At the HSE06 on r²SCAN geometries level, an In atom (neighbours O at 2.07, 2.08, 2.14, 2.17, 2.28 and 2.35 Å; nearest metal Zn at 2.90 Å; 3.81 Å from the defect) at interstitial H (charge 0; as H on metal; nearest metals Zn at 1.8 Å, In at 2.2 Å, In at 3.0 Å, Zn at 3.1 Å and Zn at 3.3 Å) in amorphous InGaZnO4 of low density (5.53 g/cm³) (remark: a learned potential made the glass; the structure isn't a minimum in HSE06; this form is never the stable one in HSE06) shows a net s spin on the atom (in its PAW sphere) of -0.002 electrons, a net p spin on the atom (in its PAW sphere) of -0.001 electrons and a net d spin on the atom (in its PAW sphere) of 0.001 electrons.